At the PBEsol level, the N<sub>O</sub> defect (site 2 of 2) in monoclinic Mg<sub>5</sub>VO<sub>6</sub> [#12] (1 in 18) shows a net magnetic moment of the simulation cell (spin only) of 8 μ_B and a largest local magnetic moment (spin contribution) of 2.187 μ_B. According to PBEsol, a (101) film of Mg5PdAg4 (about 13 Å thick ({510} on the underlying cubic axes), with Li for the outermost Ag) has an average distance from each atom to its closest neighbor of 2.784 angstrom, a thickness d from the bottommost to the topmost atom of 12.87 angstrom and a minimum distance d<sub>min</sub> from a substitution site to any atom in the rest of the slab of 2.915 angstrom.